Computed values

formula  system  functional  result
first transition structure for scission of the Si-Ge bond of SiH2(OH)-Ge(GeH3)3, a molecular model of SiGe, by the F⁻ ion in water  3 further explicit waters, etchant at 1 mol/L, associative path; at this point: Si-F forms  B3LYP-D4/C-PCM  internuclear distance of the scissile Si–Ge bond to the leaving group 2.426 Å; imaginary frequency magnitude 142 cm^-1; forming Si–F bond distance 2.258 Å; angle θ between the incipient bond and the bond to the leaving group (LG) 177 deg
TS3 for Si–Ge bond cleavage in Si(GeH3)2(OH)-GeH3 (SiGe cluster model) by aqueous OH⁻  3 further explicit waters, etchant at 1 mol/L, associative path; at this point: H transfer  B3LYP-D4/C-PCM  internuclear distance of the scissile Si–Ge bond to the leaving group 4.096 Å; imaginary frequency magnitude 1347 cm^-1
1st intermediate of aq. Si-Ge cleavage by HF (Si(GeH3)(OH)2-GeH3, cluster model for SiGe)  3 further explicit waters, etchant at 1 mol/L, associative path; at this point: adduct  B3LYP-D4/C-PCM  internuclear distance of the scissile Si–Ge bond to the leaving group 2.408 Å; length of the new Si-F bond 1.790 Å; angle subtended at the central atom by the added group and the leaving group 87 deg
1st intermediate of Si-Ge cleavage by aq. HF2⁻ (SiH(GeH3)F-GeH3, cluster model for SiGe)  3 further explicit waters, etchant at 1 mol/L, associative path; at this point: adduct  B3LYP-D4/C-PCM  internuclear distance of the scissile Si–Ge bond to the leaving group 2.401 Å
third intermediate in the aqueous cleavage of the Si-Ge bond of SiH(OH)2-GeH3 (a cluster model of SiGe) by water  3 further explicit waters, in pure water, associative path; at this point: with the bond broken and a new group on the center  B3LYP-D4/C-PCM  internuclear distance of the scissile Si–Ge bond to the leaving group 4.492 Å
intermediate in the aqueous cleavage of the Si-Ge bond of SiF3-GeH3 (a cluster model of SiGe) by water  3 further explicit waters, in pure water, associative path; at this point: adduct  B3LYP-D4/C-PCM  internuclear distance of the scissile Si–Ge bond to the leaving group 2.392 Å; length of the new Si-O bond 1.695 Å; angle subtended at the central atom by the added group and the leaving group 122 deg
1st intermediate of Si-Ge cleavage by aq. HF2⁻ (SiH(OH)2-GeH3, cluster model for SiGe)  3 further explicit waters, etchant at 1 mol/L, associative path; at this point: adduct  B3LYP-D4/C-PCM  internuclear distance of the scissile Si–Ge bond to the leaving group 2.402 Å; length of the new Si-F bond 1.790 Å; angle subtended at the central atom by the added group and the leaving group 89 deg
second transition state (TS2) on the pathway in which OH⁻ attacks Si(SiH3)2(OH)-GeH3 (a cluster representing SiGe) in water and breaks its Si–Ge bond  3 further explicit waters, etchant at 1 mol/L, direct path with no adduct; at this point: H transfer  B3LYP-D4/C-PCM  internuclear distance of the scissile Si–Ge bond to the leaving group 4.101 Å; imaginary frequency magnitude 1403 cm^-1
second transition state in the aqueous oxidation of the Si-Ge bond of SiH(SiH3)2-GeH3 (a cluster model of SiGe) by HO2⁻  3 further explicit waters, etchant at 1 mol/L, multistep oxidation; at this point: Ge-O forms, Si-Ge breaks, O-O breaks and H transfer  B3LYP-D4/C-PCM  internuclear distance of the scissile Si–Ge bond to the leaving group 2.585 Å; imaginary frequency magnitude 290 cm^-1
the fourth transition state in the aqueous cleavage of the Si-Ge bond of Si(GeH3)F2-GeH3 (a cluster model of SiGe) by F⁻  3 further explicit waters, etchant at 1 mol/L, associative path; at this point: 2 H transfers  B3LYP-D4/C-PCM  internuclear distance of the scissile Si–Ge bond to the leaving group 6.036 Å; imaginary frequency magnitude 488 cm^-1